Crystal & Space group & System & Theory & Remark & Result \\
\hline
bond scission in cyclo[C(CH(CH$_{3}$)$_{2}$)CHCHC(CH$_{3}$)(O)CHCH]* that forms cyclo[C(CH(CH$_{3}$)$_{2}$)CHCC(CH$_{3}$)(O)CHCH]* and an adatom of H on Ru(10-15) & - & - & rev-vdW-DF2 & this method missed its lab check & intrinsic activation energy of the surface step, from the adsorbed reactant 0.62 eV \\
low-density amorphous InGaZnO$_{4}$ (5.24 g/cm³) & - & O atom (neighbours Ga at 1.82 Å (which has 5 O), Ga at 1.92 Å (4 O), Zn at 1.97 Å (4 O); 2.48 Å from the defect) at interstitial H (charge -1; as H on metal; nearest metals Ga at 1.6 Å, In at 2.0 Å, Ga at 2.9 Å, Ga at 3.1 Å and Ga at 3.1 Å) & r²SCAN & not checked against measurements; a learned potential made the glass; usually not the lowest form at this charge; without the cell's charged background, about 0.2 eV higher per unit of positive charge; with the core hole its sign may differ & ΔE$_{B}$(O 1s, initial state) with respect to the pristine-film O average -0.29 eV; defect-induced initial-state shift in the O 1s binding energy of the same atom -0.53 eV \\
surface reaction HCOOH(ads) → HCO(ads) + OH(ads) on CH$_{2}$CHCH$_{2}$-covered Rh(111) (3.0 CH$_{2}$CHCH$_{2}$ per nm²) & - & surface cell area 1.01 nm² & rev-vdW-DF2 & not checked against measurements & ΔE$_{rxn}$ (species adsorbed separately) -0.24 eV \\
the reaction CH3N(CH2)CH2* → CH3N(CH)CH2* + H* on Ni(111) & - & - & r2SCAN+rVV10//rev-vdW-DF2 & not checked against measurements & ΔE$_{rxn}$ (species adsorbed separately) -0.10 eV \\
ScCl & R-3m, #166 & - & optB88-vdW//rev-vdW-DF2 & not checked against measurements; open d shells are described poorly without a U & ΔH$_{f}$(298 K) from Sc(s) and Cl$_{2}$(g, 1 bar), harmonic approximation -1.627 eV per atom \\
In-Ga-O in the amorphous phase (In:Ga at. ratio 1:2) & - & O atom (of a hydroxyl; neighbours In at 2.13 Å (which has 6 O), In at 2.17 Å (6 O); H at 0.980 Å; 0.98 Å from the defect) at interstitial H (charge +1; as a hydroxyl; nearest metals Ga at 2.4 Å, In at 2.5 Å, Ga at 2.6 Å, In at 2.7 Å and Ga at 2.8 Å) & LAK ΔSCF on r2SCAN geometries & a learned potential made the glass; without the cell's charged background, about 0.2 eV higher per unit of positive charge & ΔBE(O 1s) relative to the O mean in the defect-free film 0.76 eV \\
T-phase (P42/nmc) ZrO$_{2}$ (110) film with 2 layers of metal ions and vacuum on both sides & - & indexed with a = 3.6 Å, b = 3.6 Å, c = 5.2 Å, coverage of 2 H$_{2}$O per 26 Å² on each surface & HSE06 on r2SCAN+rVV10 geometries & not checked against measurements & energy with respect to the bulk monoclinic (P21/c) phase and isolated H$_{2}$O at 0 K 5.5 meV per cation; energy of the parent bulk crystal relative to the bulk monoclinic (P21/c) phase 95.3 meV per cation \\
SiBCN glass (H atomic fraction 8%, model stoichiometry Si$_{28}$B$_{24}$N$_{54}$C$_{8}$H$_{10}$) & - & reaction B-N + H2 → B-H + H-N of one molecule with one B-N bond, at one 1.49 Å bond picked as typical, with the attacked B bonded to 2 N and 1 C, and the leaving N to 1 B and 2 Si at angles of 104° and 129° to the bond, with the molecule beside it, before it reacts & r2SCAN+rVV10 & the glass is a bond-switching model & B–N distance (attacked atom to leaving atom) 1.49 angstrom; distance of the molecule's attacking hydrogen atom from the attacked boron atom 3.75 angstrom; d(H_attacking–H_transferred) 0.75 angstrom; distance between the leaving-group nitrogen and the transferring hydrogen 4.26 angstrom \\
a-SiO$_{2}$ (4.1 OH/nm²) & - & etch step (*O)SiF3 + HCOOH(g) → *OH + SiF3(OCHO)(g) (HCOOH breaking the last Si-O back bond; once the site has reacted with 2 HF), initial d(Si-F) = 1.56, 1.57, 1.57 Å and d(Si-O) = 1.60 Å at the reacting Si, 1.60 Å bond broken, cell area 1.45 nm² & HSE06-D3(BJ)//r2SCAN+rVV10 & not checked against measurements; one patch of a glass that a learned potential made; one site of one small amorphous model; the surface is metastable, as it has a lower form & E$_{ads}$ of the reactant (negative if bound) -0.57 eV; ΣE(isolated products) − ΣE(isolated reactants) 0.65 eV; ΔE on going from isolated reactants to isolated products at the preferred site among those tested 0.47 eV; reaction energy from separated reactants to adsorbed products 0.26 eV \\
otherwise Cl-covered Si(001)-2×1 & - & reaction PH2C(CH3)3(g) → PHC(CH3)3* + H* (dissociative adsorption) at the two atoms of one dimer (bare Si and bare Si), 2.36 nm² cell & r2SCAN+rVV10 & - & zero-point energy correction to the activation energy from the adsorbed state -0.10 eV; ZPE correction to the transition state energy, referenced to the separated reactants -0.06 eV; ZPE correction to the adsorption energy of the unreacted adsorbed state 0.05 eV; zero-point vibrational energy (ZPVE) correction to the reaction energy of the product relative to the separated reactants 0.01 eV \\
Ruddlesden-Popper Ba2TiO4 & - & (001) film at +2% biaxial strain, space group Cmcm & r2SCAN+rVV10 & not checked against measurements & VBM O fraction 0.92; VBM Ba fraction 0.05; fraction of Ti character at the bottom of the conduction band 0.88; fraction of O character at the bottom of the conduction band 0.10 \\
Si-O bond breaking by H$_{2}$O$_{2}$(aq), without O-O scission, in SiO$_{2}$ modeled as a Si(OSiH$_{3}$)(OH)$_{2}$-OSiH$_{3}$ cluster & - & 3 additional explicit H₂O, etchant at 1 mol L⁻¹, associative reaction path & ωB97M-V/SMD//B3LYP-D4 & this method missed its lab check; the change with temperature is unreliable & effective activation Gibbs energy at 80 °C (maximum rise above the lowest preceding minimum, reactants included) 94.4 kJ mol⁻¹; log10 of the Eyring rate constant per bond (s⁻¹) at 80 °C and 1 M etchant -1.1 \\